Computed values

HISS gives N_O with added H near the a-HfO₂/a-InGaZn₄O₇ interface (6.7 Å from interface 1 on the amorphous InGaZn₄O₇ side) (remark: one site in one model; a metastable level in HSE06; the glass itself may hold the carrier; the passivant doesn't stay bonded at the defect; includes a wider rearrangement of the stack; an unsure charge correction; its depth differs with its charge; the same calculation in HSE06 missed its lab check) an Et − Ev (+6/+5), a-InGaZn₄O₇ of 2.64 eV.